According to GW (G₀W₀@r2SCAN), a hexagonal Li3As(0001) slab (P6_3/mmc, #194) (15.6 Å thick) has a calculated direct gap E_g,dir of 2.550 eV.
According to HISS, an orthorhombic Bi3InTe6(110) slab (Cmc2_1, #36) (9.6 Å thick) has a calculated direct gap E_g,dir of 1.658 eV.
At the r2SCAN+rVV10 level, lithium azide (LiN3) (C2/m) shows a calculated direct gap E_g,dir of 4.601 eV.
According to HSEsol, a monoclinic CsK4H5(110) slab (C2/m, #12) (11.5 Å thick) has a calculated direct gap E_g,dir of 3.103 eV.